DFT results

Calculations on gaseous Rh(acac)(C2H4)2⁺ (doublet, cation of: (acetylacetonato)bis(ethylene)rhodium) with ωB97X-D3(BJ) yield a q_Hirshfeld(Rh) of 0.61 e, an acac ligand charge (Hirshfeld) of 0.02 e, a Hirshfeld charge on each ethylene ligand of 0.19 e, a Hirshfeld N_α − N_β for the Rh atom of 0.95, a Hirshfeld spin population on the acetylacetonato ligand of 0.04 and a Hirshfeld spin population on each ethylene ligand of 0.01.

Calculations on gaseous RhCl(NH2)⁻ (triplet, anion of: amidochlororhodium) with ωB97X-D3(BJ) yield a q_Hirshfeld(Rh) of -0.05 e, a q_Hirshfeld(Cl) of -0.55 e, a net Hirshfeld charge on the amido (NH2) group of -0.40 e, a Hirshfeld N_α − N_β for the Rh atom of 1.79, a Hirshfeld N_α − N_β for the Cl atom of 0.06 and an amido ligand spin population (Hirshfeld) of 0.15.

Calculations on gaseous Rh(CO)(PF3) (name: carbonyl(trifluorophosphine)rhodium) with ωB97X-D3(BJ) yield a q_Hirshfeld(Rh) of 0.13 e, a sum of Hirshfeld atomic charges over the CO ligand of -0.09 e, a PF3 Hirshfeld charge of -0.04 e, a Hirshfeld N_α − N_β for the Rh atom of 0.74, a Hirshfeld N_α − N_β for the carbonyl ligand of 0.12 and a Hirshfeld spin population on the trifluorophosphine ligand of 0.13.

With ωB97X-D3(BJ), we obtain for gaseous RhHF2⁺ (quartet, cation of: difluorohydridorhodium) a q_Hirshfeld(Rh) of 1.09 e, a q_Hirshfeld(H) of 0.13 e, a Hirshfeld charge q(F) per atom of -0.11 e, a Hirshfeld N_α − N_β for the Rh atom of 2.22, a Hirshfeld N_α − N_β for the H atom of 0.03 and a Hirshfeld spin density on each fluorine atom of 0.37.

With ωB97X-D3(BJ), we obtain for gaseous RhCp2⁺ (singlet, cation of: bis(cyclopentadienyl)rhodium) a q_Hirshfeld(Rh) of 0.46 e and a Hirshfeld fragment charge of each Cp of 0.27 e.

With ωB97X-D3(BJ), we obtain for gaseous RhOI2⁻ (triplet, anion of: diiodooxorhodium) a q_Hirshfeld(Rh) of 0.21 e, a q_Hirshfeld(O) of -0.33 e, a Hirshfeld charge q(I) per atom of -0.44 e, a Hirshfeld N_α − N_β for the Rh atom of 1.11, a Hirshfeld N_α − N_β for the O atom of 0.75 and a Hirshfeld spin density on each iodine atom of 0.07.

With ωB97X-D3(BJ), we obtain for gaseous Rh(acac)(C2H4)2 (name: (acetylacetonato)bis(ethylene)rhodium) a q_Hirshfeld(Rh) of 0.36 e, an acac ligand charge (Hirshfeld) of -0.23 e and a Hirshfeld charge on each ethylene ligand of -0.07 e.

With ωB97X-D3(BJ), we obtain for gaseous RhF(NH2) (name: amidofluororhodium) (remark: a ground state's spin is unsure) a q_Hirshfeld(Rh) of 0.50 e, a q_Hirshfeld(F) of -0.36 e, a net Hirshfeld charge on the amido (NH2) group of -0.13 e, a Hirshfeld N_α − N_β for the Rh atom of 2.39, a Hirshfeld N_α − N_β for the F atom of 0.20 and an amido ligand spin population (Hirshfeld) of 0.41.